{"formula": "Ti4AlN3", "sg": "P63/mmc", "case": "S substituting for N (site 2 of 2), 16.7% S", "xc": "DFT (PBEsol)", "remark": "doubtful", "net spin moment of the cell [μB]": 0.377, "largest spin moment on one atom [μB]": 0.118}
{"formula": "BrI₂Li₃", "sg": "Imm2", "case": "tellurium substituting for iodine (Te_I), site fraction 1/18", "xc": "DFT (PBEsol)", "net spin moment of the cell [μB]": 1, "largest spin moment on one atom [μB]": 0.439}
{"formula": "CdNa₂O₄Ti", "sg": "I-4", "case": "lead substituting for sodium (Pb_Na) (site 2 of 2), with 25% lead", "xc": "DFT (r2SCAN)", "net spin moment of the cell [μB]": 1, "largest spin moment on one atom [μB]": 0.129}
{"formula": "BaSi2", "sg": "P4332", "case": "Ce substituting for Ba, 1 in 8", "xc": "DFT (r2SCAN)", "remark": "doubtful: the moment doesn't fit the electron count, so bands are partly filled on this k-mesh", "net spin moment of the cell [μB]": 1.333, "largest spin moment on one atom [μB]": 1.105}
{"formula": "B₂GaP₂Sb", "sg": "P3m1", "case": "neutral native boron interstitial (Bᵢ), 24 atoms per supercell", "xc": "SCAN", "remark": "doubtful: the moment doesn't fit the electron count, so bands are partly filled on this k-mesh", "net spin moment of the cell [μB]": 0.667, "largest spin moment on one atom [μB]": 0.072}
{"formula": "GeSi₅", "sg": "R3", "case": "neutral germanium vacancy (V_Ge) (site 2 of 2), 48 atoms per supercell", "xc": "DFT (r2SCAN)", "remark": "doubtful", "net spin moment of the cell [μB]": 0.248, "largest spin moment on one atom [μB]": 0.020}
{"formula": "B₂HgO₆Sn", "sg": "R-3", "case": "neutral boron vacancy (V_B), 40 atoms per supercell", "xc": "DFT (PBEsol)", "net spin moment of the cell [μB]": 3, "largest spin moment on one atom [μB]": 0.768}
{"formula": "chalcopyrite As₂MgSi", "case": "iron substituting for magnesium (Fe_Mg), site fraction 1/10", "xc": "r2SCAN+rVV10", "net spin moment of the cell [μB]": 4, "largest spin moment on one atom [μB]": 3.341}
{"formula": "CaO₃Pd", "sg": "P6₃22", "case": "sodium substituting for calcium (Na_Ca), site fraction 1/6", "xc": "TPSS", "net spin moment of the cell [μB]": 0.924, "largest spin moment on one atom [μB]": 0.053}
{"formula": "Ag₂Ga₂STe₃", "sg": "C2", "case": "antimony substituting for tellurium (Sb_Te) (site 1 of 2), site fraction 1/12", "xc": "DFT-LDA", "net spin moment of the cell [μB]": 0.903, "largest spin moment on one atom [μB]": 0.442}
{"formula": "Al₂CaS₂Se₂", "sg": "Cccm", "case": "neutral native aluminum interstitial (Alᵢ), 56 atoms per supercell", "xc": "DFT (r2SCAN)", "net spin moment of the cell [μB]": 1}
{"formula": "Cd₃O₈Sn₂Zn", "sg": "Pm", "case": "neutral tin vacancy (V_Sn) (site 2 of 2), 28 atoms per supercell", "xc": "DD-r2SCANH", "net spin moment of the cell [μB]": 4, "largest spin moment on one atom [μB]": 0.764}